First-principles data

At the r2SCAN+rVV10 level, a (001)-oriented orthorhombic CaAg surface in Cmcm (9.4 Å slab) shows a density of states within about 0.2 eV of the Fermi level of 0.540 states/eV per atom.